Crystal & Symmetry & Theory & Incompressibility [GPa] \\
\hline
Cu23O12 & P-1 & r2SCAN & 89 \\
tetragonal PaSmO4 & I41/amd & r2SCAN & 208 \\
monoclinic Al5LiSb4Te2 & Cm & r2SCAN+rVV10 & 47 \\
trigonal NbTaHfC3 & P3m1 & r2SCAN & 298 \\
tetragonal V6Ni4Ca5O24 & I4122 & r2SCAN+U+rVV10 & 114 \\
orthorhombic Ti3CO2 & Fddd & r2SCAN & 230 \\
MgVOsIr & Pmma & r2SCAN & 213 \\
ScFeSi & Pnma & r2SCAN & 111 \\